Computed values

Within r2SCAN meta-GGA, TiTa3 [C2/m, no. 12] is found to have a density of 13.74 g/cm³, an energy above competing phases of 36 meV/atom, a cohesive energy of 7.11 eV/atom and a states at Fermi level of 1.18 per eV per atom.